Calculated properties

When oxygen vacancy near the a-ZrO$_2$/a-SiO$_2$ interface (mixed Si/Zr coordination (1 Si, 1 Zr), 0.3 Å inside a-ZrO$_2$ from interface 1, E$_F$ at the top of the a-ZrO$_2$ valence band, μ set by molecular O$_2$) is calculated with HISS (remark: one site in one model; a lower structure may be missing; not checked against measurements), the formation energy (charge +2) is -1.87 eV.